Compound; System; Theory; Remark; Result
SiOCH, modeled as methylated amorphous SiO2 with 2.8 Si-CH3 and 1.4 OH per nm²; reaction O-H* + Mo(NtBu)2(NMe2)2 → O-Mo(NtBu)(NHtBu)(NMe2)2* (Mo(NtBu)2(NMe2)2 = bis(tert-butylimido)bis(dimethylamido)molybdenum), 1.45 nm² cell, gas at 10 Pa; transition-state theory on rev-vdW-DF2//r2SCAN+rVV10; "this method missed its lab check on sticking probabilities; one patch of a glass that a learned potential made; the slab may have a lower form; with estimated vibrations"; log10 of the rate constant from the adsorbed state in s⁻¹ at 250 °C 8.7
OH-terminated amorphous Al2O3 (7.2 OH nm⁻²); "reaction O-H* + MoCl5 → O-MoCl4* + HCl at a full inhibitor layer of ethanethiol (bound by EtSH + OH* → C2H5S* + H2O; 4.5 per nm²), 1.11 nm² cell, gas at 10 Pa"; transition-state theory on HSE06-D3(BJ)//r2SCAN+rVV10; "not checked against measurements; an unconfirmed saddle; one patch of a glass that a learned potential made; the slab has a lower form; with estimated vibrations"; log10 of the rate constant from the adsorbed state in s⁻¹ at 400 °C -3.0
a-Si3N4 with an areal density of 4.3 per nm² for NH2 and 4.3 per nm² for NH; "reaction [C4H8O]* + Ru(tmm)(CO)3 → [C4H8O]Ru(tmm)(CO)2* + CO (Ru(tmm)(CO)3 = tricarbonyl(trimethylenemethane)ruthenium) at a full inhibitor layer of butanal (bound by butanal → C4H8O*; 0.9 per nm²), 1.16 nm² cell, gas at 10 Pa"; transition-state theory on ωB97M-V//r2SCAN+rVV10; "not checked against measurements; a spectator ligand has slipped on or left its metal; its edge-sharing tetrahedra may be unusually reactive; one patch of a glass that a learned potential made; the slab has a lower form; with estimated vibrations"; log10 of the rate constant from the adsorbed state in s⁻¹ at 250 °C -14.6
OH-terminated amorphous HfO2 (6.7 OH nm⁻²); "reaction O-H* + Hf(MeCp)2Me2 → O-Hf(MeCp)Me2* + MeCpH (Hf(MeCp)2Me2 = dimethylbis(methylcyclopentadienyl)hafnium) at a full inhibitor layer of butanethiol (bound by BuSH + OH* → C4H9S* + H2O; 3.3 per nm²), 1.19 nm² cell, gas at 10 Pa"; transition-state theory on ωB97M-V//r2SCAN+rVV10; "not checked against measurements; a higher saddle may lie on the way; a surface atom is drawn up, over an unknown barrier; an unconfirmed saddle; one patch of a glass that a learned potential made; with estimated vibrations"; log10 of the rate constant from the adsorbed state in s⁻¹ at 250 °C -18.6
bare Ru(0001); "reaction [C2H5O]* + HfI4 → I* + [C2H5O]HfI3 at a full inhibitor layer of ethanol (bound by EtOH → C2H5O* + ½ H2; 5.7 per nm²), 1.57 nm² cell, gas at 10 Pa"; transition-state theory on rev-vdW-DF2//r2SCAN+rVV10; "not checked against measurements; a lower path may exist; from a constrained structure, not a true saddle; the top may be a constrained point on the way into the layer; with estimated vibrations"; log10 of the rate constant from the adsorbed state in s⁻¹ at 250 °C 1.5